Computed values

GGA-PBE gives the (100) surface of TiTaAl4 [P2/m] (18.1 Å film) a computed energy band gap of 0.00 eV.

MACE-MPA-0 (machine-learned potential) predicts that an In2GaSb3(0 1 0) slab [Imm2] (20.7 Å slab) has a surface energy per unit area of 0.41 J/m².

GGA-PBEsol predicts that a film, in (111) orientation, of MgZr3 (thickness ≈ 10 Å, Ti substituted for the outermost Mg) has a net magnetic moment μ of 0.05 μB/atom.

PBE+D3 gives a neutral Te monovacancy (VTe) (site 2 of 5) in BiSb3SeTe5 [Cm] (30-atom simulation cell) (remark: doubtful) a computed occupied-unoccupied gap of 0.191 eV.

GGA-PBE predicts that an epsilon-Ag3Sn(1 0 0) slab (4.8 Å slab) (remark: doubtful: it includes the strain energy of another functional's geometry) has a surface energy per unit area of 0.51 J/m².

GGA-PBE gives a GaAl(1 0 0) slab [Aem2] (13.7 Å slab) a ⟨dNN⟩ of 2.574 angstrom, a z_max − z_min of the slab's atomic positions of 11.66 angstrom and a closest atom–atom distance of 2.554 angstrom.

GGA-PBEsol gives Zr2Ti3N5 [R-3m] a N(E) within ~0.4 eV of EF of 0.370 states/eV per atom.

GGA-PBEsol gives a neutral S monovacancy (VS) (3-fold site) in Cs4Au6S5 [P31m] (30-atom simulation cell) a mean outward NN displacement Δr around the defect of -0.278 angstrom and a maximum host-atom displacement Δr_max of 0.495 angstrom.

GGA-PBEsol gives Si substituting for Ge (site 1 of 2) in Pd2Ge [P31m] (1 in 9) a substitutional energy of -0.45 eV.

PET-OMAD-S (machine-learned potential) predicts that TaNbN2 [P321] has a VRH shear modulus G of 163.6 GPa, an aggregate Young's modulus Y (VRH) of 411.5 GPa, an elastic stiffness c11 of 460.7 GPa, an elastic stiffness c12 of 209.4 GPa, an elastic stiffness c13 of 151.6 GPa and an elastic stiffness c33 of 605.1 GPa.

SevenNet-l3i5 (machine-learned potential) gives the (100) surface of CuSe2 [Pnnm] (12.4 Å film) a surface energy per unit area of 0.21 J/m².

PBE+D3(BJ) gives substitutional Ga on the W site (GaW) in WMoS2Se2 [P-6m2] (site fraction 1/4) a lattice parameter along the a axis of 3.252 angstrom, a c-axis length of 12.32 angstrom, an average bond length at the dopant site (6 nearest neighbors) of 2.558 angstrom and a volumetric strain based on volume per atom of 1.769 %.

GGA-PBE predicts that a neutral Li interstitial defect (Li_i) in Ba4Ti2PtO10 [Cmce] (34-atom simulation cell) has a total spin moment per cell of 1 Bohr magnetons and a highest spin magnetic moment among all atomic sites of 0.446 Bohr magnetons.

PET-MAD-S 1.6 (machine-learned potential) predicts that a neutral Lu vacancy in LuAu2In [Fm-3m] (32-atom cell, from the pure elements) has a formation enthalpy of 2.74 eV.

GGA-PBEsol predicts that a fcc Al(1 1 0) slab (9.9 Å slab) has a ⟨dNN⟩ of 2.783 angstrom, a z_max − z_min of the slab's atomic positions of 8.378 angstrom and a closest atom–atom distance of 2.774 angstrom.

r²SCAN+D3(BJ) predicts that a neutral N monovacancy (VN) in wurtzite GaN (biaxially strained by +2% in the (0001) plane, cell of 36 atoms) (remark: doubtful: the moment doesn't fit the electron count, so bands are partly filled on this k-mesh) has a total spin moment per cell of 0.779 Bohr magnetons and a highest spin magnetic moment among all atomic sites of 0.030 Bohr magnetons.

HSE predicts that Si3Ge5 [P-43m] has a computed energy band gap of 1.06 eV.

AM05 predicts that a VPtNi(0 0 1) slab [C2/c] (8.5 Å slab) (remark: doubtful: it includes the strain energy of another functional's geometry) has a surface energy per unit area of 2.37 J/m².

GGA-PBE gives a (001) film of PtAs2 (about 11 Å thick) a N(E) within ~0.2 eV of EF of 0.415 states/eV per atom.

r²SCAN+rVV10 gives substitutional Ta on the Zr site (TaZr) in ZrPtGe [F-43m] (site fraction 1/8) (remark: doubtful: it includes the strain energy of another functional's geometry) a substitutional energy of 2.53 eV.

PW91 predicts that the (001) surface of MnP-type MoAs [Pnma] (12.8 Å film) has a work function Φ of 4.63 eV.

PBE+D3(BJ) gives a neutral Li interstitial defect (Li_i) in beta-Si3N4 (28-atom simulation cell) a computed width of the largest electronic gap close to EF of 4.194 eV and a computed occupied-unoccupied gap of 0.000 eV. When undoped Si3N4 (amorphous) is measured, the band gap is 5.0 eV (approximate value).

GGA-PBE gives a neutral S self-interstitial (S_i) in pyrite CuS2 (24-atom simulation cell) a maximum host-atom displacement Δr_max of 0.925 angstrom.

r²SCAN gives InGa4AlP6 [P3m1] a computed width of the largest electronic gap close to EF of 1.394 eV and a computed occupied-unoccupied gap of 1.394 eV.

rSCAN predicts that Br substituting for Te (next to 3 Bi) in Ge2BiAsTe5 [P3m1] (20% Br) has a computed width of the largest electronic gap close to EF of 0.558 eV and a computed occupied-unoccupied gap of 0.000 eV.

GGA-PBEsol gives a ZrTiO4(1 0 0) slab [I-4m2] (3.9 Å slab) (remark: doubtful: it includes the strain energy of another functional's geometry) a surface energy per unit area of 0.66 J/m².

r²SCAN+rVV10 gives the (110) surface of B2 RuTi [Pm-3m] (6.5 Å film) a N(E) within ~0.2 eV of EF of 0.659 states/eV per atom.

DFT-LDA predicts that substitutional Ge on the In site (GeIn) in InAlPAs [R3m] (site fraction 1/7) has a substitutional energy of 0.93 eV.

PBE+D3(BJ) predicts that a sheet of HfPtSe2Te2 [Pm] (2 layers) has an energy of cleavage of 0.55 J/m².

MACE-MPA-0 (machine-learned potential) predicts that CuPt-ordered In2AsSb [R3m] has a cell volume per atom of 33.0 Å³/atom.

GGA-PBE gives a Sc2AlN3(0 0 1) slab [Immm] (9.2 Å slab) a ⟨dNN⟩ of 2.061 angstrom, a z_max − z_min of the slab's atomic positions of 7.450 angstrom and a closest atom–atom distance of 1.968 angstrom.

r²SCAN gives the (100) surface of MoWSi4 [Cmmm] (9.0 Å film) a computed energy band gap of 0.00 eV.